Computed values

Calculations on orthorhombic Mg$_3$NiO$_4$ (space group Cmmm) (at 300 K) with r2SCAN+U yield a frequency below which heat is carried (50%) of 98 cm-1 and a frequency below which heat is carried (90%) of 346 cm-1. With r2SCAN, we obtain for cubic MgSc$_2$O$_4$ (space group Fd$\bar{3}$m) (at 600 K) a frequency below which heat is carried (50%) of 84 cm-1 and a frequency below which heat is carried (90%) of 253 cm-1. With r2SCAN+rVV10, we obtain for orthorhombic CsLuCdTe$_3$ (space group Cmcm) (at 300 K) a frequency below which heat is carried (50%) of 31 cm-1 and a frequency below which heat is carried (90%) of 75 cm-1. Calculations on monoclinic V$_3$MoS$_8$ (space group Cm) (at 300 K) with r2SCAN+rVV10 yield a frequency below which heat is carried (50%) of 103 cm-1 and a frequency below which heat is carried (90%) of 198 cm-1. Calculations on Zr2FePtBi2 (space group I-42d) (at 300 K) with r2SCAN yield a frequency below which heat is carried (50%) of 48 cm-1 and a frequency below which heat is carried (90%) of 100 cm-1. Calculations on orthorhombic La$_2$MnN$_3$ (space group Immm) (at 600 K) with r2SCAN yield a frequency below which heat is carried (50%) of 92 cm-1 and a frequency below which heat is carried (90%) of 319 cm-1. Calculations on orthorhombic Ba$_4$FeTi$_2$O$_{10}$ (space group Cmce) (at 600 K) with r2SCAN+U yield a frequency below which heat is carried (50%) of 50 cm-1 and a frequency below which heat is carried (90%) of 420 cm-1. With r2SCAN, we obtain for Sr2SnO(PO4)2 (space group C2/c) (at 600 K) a frequency below which heat is carried (50%) of 79 cm-1 and a frequency below which heat is carried (90%) of 575 cm-1. Calculations on tetragonal MnTa$_2$O$_6$ (space group P4$_2$/mnm) (at 300 K) with r2SCAN+U yield a frequency below which heat is carried (50%) of 66 cm-1 and a frequency below which heat is carried (90%) of 225 cm-1. Calculations on monoclinic MgP$_2$O$_6$ (space group C2/c) (at 600 K) with r2SCAN yield a frequency below which heat is carried (50%) of 75 cm-1 and a frequency below which heat is carried (90%) of 512 cm-1. With r2SCAN+rVV10, we obtain for monoclinic PdGeSeS$_2$ (space group C2/m) (at 600 K) a frequency below which heat is carried (50%) of 64 cm-1 and a frequency below which heat is carried (90%) of 131 cm-1. Calculations on trigonal CaBe$_2$As$_2$ (space group P$\bar{3}$m1) (at 600 K) with r2SCAN yield a frequency below which heat is carried (50%) of 116 cm-1 and a frequency below which heat is carried (90%) of 168 cm-1.